Sr<sub>3</sub>Cu<sub>3</sub>P<sub>4</sub>O<sub>16</sub> [P2<sub>1</sub>/c, #14] was studied in DFT (r2SCAN), where its rigidity modulus equals 40.6 GPa, its E-modulus equals 102 GPa, its Poisson ratio (ν) equals 0.26, its mass per unit volume equals 4.04 g cm⁻³, its bulk modulus −V(∂P/∂V) equals 69.5 GPa and its universal anisotropy equals 0.29.

Within DFT (r2SCAN), CsCl-type ZnLu is found to have a rigidity modulus of 45.2 GPa, an E-modulus of 113 GPa, a Poisson ratio (ν) of 0.25, a mass per unit volume of 9.63 g cm⁻³, a bulk modulus −V(∂P/∂V) of 75.2 GPa and a universal anisotropy of 0.80.

WC-type TaAs was studied in DFT (r2SCAN), where its rigidity modulus equals 114 GPa, its E-modulus equals 283 GPa, its Poisson ratio (ν) equals 0.24, its mass per unit volume equals 12.2 g cm⁻³, its bulk modulus −V(∂P/∂V) equals 180 GPa and its universal anisotropy equals 1.0.

Within DFT (r2SCAN), Pr<sub>2</sub>O<sub>3</sub> [Ia-3, #206] is found to have a rigidity modulus of 49.8 GPa, an E-modulus of 132 GPa, a Poisson ratio (ν) of 0.33, a mass per unit volume of 6.13 g cm⁻³, a bulk modulus −V(∂P/∂V) of 128 GPa and a universal anisotropy of 0.16. As measured, it has a density of 6.32 g/cm³ (cubic, theoretical density).